Simulation summary

PBE0-D3(BJ) run on gas-phase reaction Mn(allyl)2 → Mn(allyl) + allyl (remark: a ground state's spin is unsure) finished: shortest Mn-C distance to the leaving ligand in the reactant = 2.148 Å, longest Mn-C distance to the leaving ligand in the reactant = 2.152 Å, total Wiberg-Mayer bond order to the leaving ligand = 0.89, Bader charge on the leaving ligand in the reactant = -0.47 e, electronic dissociation energy to unrelaxed fragments = 309 kJ/mol
PBE0-D3(BJ) run on the gas-phase reaction MnCp2 → MnCp + Cp (remark: a ground state's spin is unsure) finished: shortest Mn-C distance to the leaving ligand in the reactant = 2.363 Å, longest Mn-C distance to the leaving ligand in the reactant = 2.416 Å, total Wiberg-Mayer bond order to the leaving ligand = 0.63, Bader charge on the leaving ligand in the reactant = -0.64 e, electronic dissociation energy to unrelaxed fragments = 312 kJ/mol